Computed values

Formula  Case  Method  Remark  Bader partial charge on the cobalt atom [e]  net Bader charge of all ligands [e]  Δz(Co), outward positive [angstrom]  Shortest bond length between the Co atom and the surface [angstrom]  Number of bonds still linking the Co atom to the surface
CoCl2(10-14) with one added CoCl2 unit  added Co atom (originally bonded to 4 Cl) carrying 1 Me2amd (the surface has 1 Cl fewer; Me2amd = N,N'-dimethylacetamidinate), 1.49 nm² cell  r²SCAN+rVV10  another spin state is close in energy  1.16  -0.40  0.44  2.21  2
Co(0001) with an adatom  added Co atom (originally bonded to 3 Co) carrying 2 CO, 1.31 nm² cell  r²SCAN+rVV10  -  0.73  -1.63  0.21  2.32  4